DFT results

With ωB97X-D3(BJ), we obtain for the homogeneous gas reaction PtCl₂(CO)₂ + SiCl₂ → Pt(SiCl₃)Cl(CO)₂ (bond insertion) a product Pt-Cl distance for the bond that was broken of 3.59 Å, a Pt-Cl Mayer BO (cleaved bond, product) of 0.03, a distance between the newly bonded Pt and Si atoms in the product of 2.31 Å, a Mayer bond order of the new Pt-Si bond in the product of 0.91, a distance between the newly bonded Si and Cl atoms in the product of 2.05 Å and a Mayer bond order of the new Si-Cl bond in the product of 1.18.
Calculations on the gas-phase reaction Ni(MeCp)2 + H2O → Ni(MeCp)(OH) + MeCpH with r²SCAN-D4//PBE0-D3(BJ) (remark: not checked against measurements) yield a heat of reaction at 298 K (ΔH, negative if exothermic) of 97.5 kJ mol⁻¹.
Calculations on thermal ALD of Ru on Ru(0001) from RuF5, then Si2H6 (doses: 10 Pa for 2 s then 100 Pa for 10 s, with 5 s purges) with a mean-field microkinetic model on r²SCAN+rVV10//rev-vdW-DF2 (worse than guessing on published processes) (remark: this model missed its lab check; some by-products' volatility is assumed; self-limited growth; the outcome rests on a by-product's vapour pressure, which is very unsure) yield a net growth per cycle of ruthenium at a deposition temperature of 200 °C of 13 atoms/nm².
With optB88-vdW//rev-vdW-DF2, we obtain for H loss from SiH₄* to form SiH₃* and H* on the Si-terminated (112) facet of tetragonal-phase MoSi₂ already carrying 16.9 Si adatoms per nm² (1.24 nm² cell) (remark: not checked against measurements; the surface itself rearranges; the layer rearranges into a lower form than its reference; the layer has a lower arrangement that the search missed) a reaction energy at infinite separation of the adsorbed species of -1.31 eV.
Calculations on interstitial W in In3AlAs4 (P-43m) (an ordered alloy) with DD-RSH-CAM (remark: a lower state may be missing; spin-orbit coupling matters here, and is left out; less sure for a partly filled d or f shell; this method missed its lab check) yield a (2+/3+) CTL above the VBM of 0.50 eV, a (2+/3+) CTL below the CBM of 0.65 eV, a (+/2+) CTL above the VBM of 0.82 eV, a (+/2+) CTL below the CBM of 0.33 eV, a (0/+) CTL above the VBM of 1.11 eV and a (0/+) CTL below the CBM of 0.04 eV.
With r²SCAN+rVV10, we obtain for the etch step (*O)2SiF2 + CH3F(g) → (*O)SiF3 + *OCH3 (CH3F breaking the Si-O back bond) on α-quartz SiO₂(0001) slab terminated with 9.7 fluorine atoms per nm² (1.44 nm² cell) a Si-F distance at the transition state (a bond that the reaction forms) of 1.71 Å, a O-C distance at the transition state (a bond that the reaction forms) of 2.18 Å, a scissile F–C bond length in the transition structure of 2.14 Å, a scissile Si–O bond length in the transition structure of 1.72 Å and a lower bound for the imaginary wavenumber at the transition state of 437 1/cm.
With HSE06 on r²SCAN geometries, we obtain for Ge (Fd-3m) with P on 0.781% of the Ge sites (3.4×10²⁰ cm⁻³) (periodic array of neutral dopants, at the undoped r2SCAN lattice, no spin-orbit coupling, conduction band edge taken at L) (remark: not checked against measurements) a doping-induced energy shift of the bottom level of the split CB edge manifold of -0.271 eV, a spectral weight of the lowest level of the split conduction band edge of 11 %, an energy of the second-lowest split conduction-band-edge level in the doped crystal relative to the undoped edge of -0.045 eV and a spectral weight carried by the second-lowest level arising from the conduction-band-edge splitting of 84 %.
Calculations on o-ZrO₂ (Pca2₁, polar) with 4.69% of O sites vacant and uncompensated (stress-free, Zr32O61 cell) with HSE06 (remark: not checked against measurements) yield a mean static dielectric constant at fixed strain of 24.6, a ⟨ε_∞⟩ of 5.26, a clamped static relative permittivity along a (long axis) of 21.4, a constant-strain static dielectric constant, b-axis component of 26.2 and a static dielectric constant along the polar c axis at fixed strain of 26.2.
Calculations on a freestanding [100]-oriented nanowire, 0.59 nm in diameter, of TiN (titanium nitride) (Fm-3m, #225) (12 atoms per repeat, as Ti6N6) with RPBE on rescaled r²SCAN geometries yield an electronic density of states at the Fermi energy, N(E_F) of 0.520 states/(eV atom).
With optB88-vdW//rev-vdW-DF2, we obtain for the reaction Ir(CH2CHCH2)(CO)3* → Ir(CH2CCH2)(CO)3* + H* on Ir(111) (remark: the same calculation in rev-vdW-DF2 missed its lab check; the barrier may be far too high, as the path may not begin at the reactant's lowest pose; it probably has a faster way to split) an apparent activation energy relative to the gas-phase reactant of -3.27 eV.
Calculations on thermal ALD growth of molybdenum on the Mo(321) surface from sequential pulses of Mo((CH₃)₃CN)2(N(CH₃)₂)2 and then SiH₄ (doses: 10 Pa for 2 s then 100 Pa for 10 s, with 5 s purges) with a mean-field microkinetic model on optB88-vdW//rev-vdW-DF2 (worse than guessing on published processes) (remark: this model missed its lab check; every site acts as a step edge in the model; the model has no sink for the precursor's carbon, so any that stays limits growth; saturation is unsure, as dense layers rebuild the surface; no growth of Mo, with solid Si favoured; that may be false, as this functional puts deposition too far uphill) yield a net growth per cycle of molybdenum at a deposition temperature of 300 °C of 0.00 atoms/nm² and a net growth per cycle of molybdenum at a deposition temperature of 400 °C of 0.00 atoms/nm².
With r²SCAN+rVV10, we obtain for a neutral P atom on Si's site in Si(001)-(2×1):H (2.36 nm² cell) an average P–host bond length for P in the sixth atomic layer of 2.34 Å, a mean length of the P atom's bonds to the host (in the ninth atomic layer) of 2.34 Å and a mean length of the P atom's bonds to the host (in the top atomic layer, without that site's H) of 2.32 Å.
With r²SCAN+rVV10, we obtain for SiH₄ adsorbate on a clean wurtzite ZnO(10-10) slab (coverage 0.75 per nm², intact) (remark: at best metastable, as a reacted form is lower in r2SCAN+rVV10) an adsorption-induced deformation energy of the surface of 0.07 eV, an energy cost of distorting the adsorbate from its free geometry to its adsorbed geometry of 0.04 eV, an interaction energy (E_int) of the distorted fragments, adsorbate and surface of -0.64 eV, a dispersion component of the adsorption energy from the nonlocal correlation functional of -0.17 eV, a change in zero-point energy upon adsorption of 0.05 eV and a highest adsorbate harmonic frequency of 2280 1/cm.
Calculations on the initial uptake of bis(ethylcyclopentadienyl)ruthenium after the inhibitor butylphosphonic acid (100 Pa; a layer with a one-molecule gap in each cell wherever it stays, which leaves SiOCH with none) on bare Ru(0001) against SiOCH (modelled by methylated amorphous SiO₂ with 2.8 Si-CH₃ and 1.4 OH per nm²) (precursor at 10 Pa) with transition-state theory on rev-vdW-DF2//r²SCAN+rVV10 (no better than guessing on published processes) (remark: this method missed its lab check on sticking probabilities; first steps on ideal surfaces, not a film's selectivity; one patch of a glass that a learned potential made; the slab may have a lower form; this approach missed its lab check on selectivity; uptake on Ru(0001) is rough; uptake on SiOCH may be too high) yield a log10 of the uptake rate ratio of Ru(0001) to SiOCH at 250 °C of -1.3.
With ωB97X-D3(BJ), we obtain for gaseous Zn(CH2tBu)Cl (name: chloro(neopentyl)zinc) a ZPE of 4.110 eV.
With rev-vdW-DF2 with HSE06 band edges, we obtain for fluorine incorporated on the oxygen sublattice in alpha-gallium(III) oxide (with the pure elements as reservoirs) (remark: not checked against measurements) a defect formation energy with E_F halfway between the VBM and CBM of -1.17 eV and a stable charge state q at midgap E_F of 1 e.
With r²SCAN molecular dynamics, we obtain for the recoil ejection of F from the surface of fluorinated monoclinic HfO2(001), with 7.6 bridging F per nm² (kick along the outward normal to the F atom, which has 2 F-Hf bonds to the surface and is outermost, 1.06 nm² cell at 0 K, one trajectory after a recoil of 8.735 eV) (remark: the fragment may still share charge with the slab where its flight was stopped) a ΔE_pot at 5.84 fs of 1.08 eV, a ΔE_pot at 12.28 fs of 2.78 eV, a ΔE_pot at 18.36 fs of 3.95 eV, a ΔE_pot at 26.66 fs of 4.99 eV, a ΔE_pot at 36.08 fs of 5.69 eV and a ΔE_pot at 44.72 fs of 6.02 eV.
With CCSD(T)//ωB97X-D3(BJ), we obtain for the gas-phase reaction e + La(SiH₃)₃ → La(SiH₃)₂⁺ + SiH₃⁻ + e (ion-pair formation, rearranged cation) (remark: not checked against measurements) an E_th (thermochemical, 0 K) of 6.19 eV.
With r²SCAN-D4//ωB97X-D3(BJ), we obtain for the gas-phase dissociation TaOCl → TaO + Cl (remark: not checked against measurements; a ground state's spin is unsure; lacks the spin-orbit correction) a 0 K bond dissociation energy of 4.80 eV.
With r²SCAN+rVV10, we obtain for (Zn, Si)-codoped w-GaN with Zn on 16.7% and Si on 16.7% of cation sites (stress-free, one quasi-random Ga32Zn8Si8N48 cell) an average Born dynamical charge of N transverse to the c axis of -2.62 e and a mean Z*_zz of N (z ∥ c) of -2.74 e.
With r²SCAN + Landauer transport, we obtain for the fcc Al(111) / one sheet of graphene / fcc Al(111) junction (listed from the bottom up, matched at 3:4:3 surface cells, strained by up to 0.2%, each crystal's close-packed rows turned from the last one's by 30° then 30°, the two leads twinned, taking the sheet's zigzag rows) (remark: this method missed its lab check on sharp joins of pure metals; an idealized interface) a resistance-area product of 53.0 fΩ m², an average electron reflection coefficient of 98.7 % and a G/A (Landauer) of 0.01860 ×10¹⁵ S/m².
With PBE0-D3(BJ)//ωB97X-D3(BJ), we obtain for gaseous SiH(NH2)2 (name: diamidohydridosilicon) (remark: not checked against measurements) a first vertical ionization energy of 7.30 eV, an adiabatic ionization energy (AIE) of 5.94 eV, a vertical EA of -0.03 eV, an AEA of 0.67 eV and a vertical electron detachment energy of the anion of 1.55 eV.
Calculations on an O atom (bonded to 2 In and 1 Ga at 1.91 to 2.07 Å) in amorphous-phase InGaZnO₄ (defect-free, quenched sample 7) with r²SCAN with semicore states (remark: such values missed their lab check; a learned potential made the glass) yield a ¹⁷O quadrupole coupling constant (C_Q) of 3.98 MHz.
With HSE06, we obtain for the platinum interstitial in diamond cubic silicon (Fd-3m, #227) (charge +1, spin 1/2, about C2h symmetry, nucleus: Si with 4 Si at 2.32 to 2.58 Å and 1 Pt at 2.39 Å, with the most spin, mean of 2 alike) (remark: probably depends on the cell's size; the isotropic part lacks core polarization) a ²⁹Si principal hyperfine coupling constant (smallest in magnitude) of -0.34 MHz, a ²⁹Si principal hyperfine coupling constant (intermediate in magnitude) of 0.59 MHz and a largest-magnitude principal component of A(²⁹Si) of -44.4 MHz.
With ωB97M-V//ωB97X-D3(BJ), we obtain for the gas-phase dissociative ionization e⁻ + GeCl3(NEt2) → GeCl2(NEt2) + Cl⁺ + 2 e⁻ (remark: not checked against measurements) an E_th (thermochemical, 0 K) of 16.77 eV.
Calculations on an In atom (neighbours O at 2.07, 2.10, 2.15, 2.16 and 2.17 Å; nearest metal Zn at 2.97 Å; 5.2 Å from the defect) at an O vacancy (charge +1; the missing O was bonded to 2 In and 2 Zn; nearest metals Zn at 2.0 Å, Zn at 2.0 Å, In at 2.5 Å, In at 2.7 Å and Zn at 2.8 Å) in amorphous In-Ga-Zn oxide (In:Ga:Zn = 5:1:3) with LAK on r²SCAN geometries (remark: a learned potential made the glass; it may ionize in a larger cell; this form is never the stable one in HSE06) yield a site-projected s spin magnetisation (PAW sphere) of 0.003 electrons, a p-orbital spin population in the atom's PAW sphere of 0.002 electrons and an atomic d spin population ρ_d within the PAW radius of 0.000 electrons.
Calculations on a zero-bias junction of w-AlN(0001) with N-terminated TiN(111) on both sides (8 cation planes thick, rock-salt TiN strained to fit the film, abrupt single-domain model) with r²SCAN+rVV10 (remark: the same calculation in HSE06 missed its lab check; an electrode reconstructed; sensitive to the k-mesh) yield a Schottky barrier for electrons Φ_Bn (P away from the contact) of 2.73 eV, an n-type Schottky barrier with polarisation pointing towards the interface of 3.14 eV, a hole barrier Φ_h at the interface with negative bound polarization charge of 2.21 eV and a hole barrier Φ_h at the interface with positive bound polarization charge of 1.80 eV.
With r2SCAN, we obtain for the Σ5 (310)[001] symmetric tilt CSL boundary in L1₂ Al₃Sc with Al substituted by Mn (substituting for Al 1.9 Å from the boundary plane, one solute atom per 1.06 nm²) (remark: not checked against measurements) an E_seg relative to a substitutional site in bulk Al₃Sc (negative if bound) of -0.35 eV.
With r²SCAN-D4//ωB97X-D3(BJ), we obtain for the reactant complex of the gas-phase oxidative addition Ir(Me-amd)(CO) + NH3 → IrH(Me-amd)(NH2)(CO) (singlet; Me-amd: N,N'-dimethylacetamidinate) (remark: not checked against measurements) a relative enthalpy ΔH at 298 K (isolated reactants taken as zero) of -163.6 kJ mol⁻¹.
Calculations on the initial uptake of Mo(CO)6 after the inhibitor CF3COOH (100 Pa; a layer with a one-molecule gap in each cell wherever it stays) on uncovered Mo(110) vs. NH₂/NH-terminated amorphous Si₃N₄ (4.3 and 4.3 per nm² respectively) (precursor at 10 Pa) with transition-state theory on r²SCAN+rVV10 (no better than guessing on published processes) (remark: this method missed its lab check on sticking probabilities; first steps on ideal surfaces, not a film's selectivity; one patch of a glass that a learned potential made; the slab has a lower form; this approach missed its lab check on selectivity; uptake on Mo(110) is rough; uptake on Si3N4 may be too high) yield a log10 of the uptake rate ratio of Mo(110) to Si₃N₄ at 150 °C of 6.9, a log10 of the uptake rate ratio of Mo(110) to Si₃N₄ at 250 °C of 6.0 and a log10 of the uptake rate ratio of Mo(110) to Si₃N₄ at 350 °C of 5.1.
With scalar-relativistic ωB97M-V, we obtain for an isolated pair of neutral In and Pt atoms (lowest electronic state found, head-on collision, by centre-of-mass energy) (remark: not checked against measurements) a distance of closest approach r_0 at E = 1000 eV of 0.753 Å and a distance of closest approach r_0 at E = 3000 eV of 0.555 Å.
Calculations on the reaction Ni(C₂H₄)(CO)(g) + e⁻ → Ni(CO)⁻(g) + C₂H₄⁺(g) + e⁻ with CCSD(T)//ωB97X-D3(BJ) (remark: not checked against measurements; some of this molecule's thresholds have a large triples correction) yield an E_th (thermochemical, 0 K) of 11.47 eV.